Cd3 O1 Sn1 (Pm-3m) (in the unit cell of Ca3SnO) was studied in SevenNet-0 (machine-learned potential), where its elastic constant C11 equals 49.27 GPa, its elastic constant C12 equals 45.07 GPa and its elastic constant C44 equals -4.55 GPa.
Within GAM, Ag6 O8 S1 Sn1 (I41/amd) (biaxially strained by +1% in the (110) plane) is found to have an energy relative to the unstrained cell of 0.332 meV/atom and a mean in-plane stress, positive in tension of 0.485 GPa.